Formula & Symmetry & System & Method & Remark & Formation energy from the elements [eV atom⁻¹] \\
\hline
Zn$_{4}$Ca$_{2}$SrBaSi$_{4}$ & C2/m & - & LDA & - & -0.47 \\
InGa2B2Bi5 & R3m & - & r²SCAN & - & 0.44 \\
CdAg$_{2}$GeS$_{3}$Te & Cm & - & r²SCAN & - & -0.36 \\
RuSrTeO$_{6}$ & P312 & - & SevenNet-l3i5 (machine-learned potential) & - & -1.52 \\
Pb$_{3}$Ge$_{2}$O$_{7}$ & R$\bar{3}$c & - & MS-PBEl & doubtful: it includes the strain energy of another functional's geometry & -1.36 \\
Ir$_{2}$Nb & Cmcm & - & PBEsol & - & -0.47 \\
C$_{5}$H$_{3}$At$_{2}$N & Fmm2 & - & PET-MAD-S 1.6+D3(BJ) (machine-learned potential) & - & 0.10 \\
Ge5CdSe4Te2 & Pmm2 & - & PBEsol & - & -0.05 \\
C$_{12}$H$_{10}$Cl$_{2}$ZnN$_{2}$O$_{4}$ & P$\bar{1}$ & - & rVV10 & - & -0.48 \\
Re$_{2}$Ta$_{2}$S$_{3}$Te$_{5}$ & P3m1 & - & PET-OMat-S (machine-learned potential) & doubtful: it includes the strain energy of another functional's geometry & -0.22 \\
AuScHg & P$\bar{6}$2m & - & MACE-MPA-0 (machine-learned potential) & - & -0.50 \\
PbHSeBr & P6$_{3}$mc & - & RPA@r2SCAN & - & -0.51 \\
GaPt$_{2}$Fe & I4/mmm & - & LDA & - & -0.37 \\
Cu$_{2}$SnIn & P$\bar{3}$m1 & ordered, space group P$\bar{3}$m1, 75% unlike pairs & r2SCAN+SOC & doubtful: it includes the strain energy of another functional's geometry & 0.00 \\
CuSc$_{2}$Mg$_{2}$ & I4/mmm & - & LDA & doubtful: it includes the strain energy of another functional's geometry & -0.12 \\
BiAuSr & P6$_{3}$/mmc & - & PBEsol & - & -0.75 \\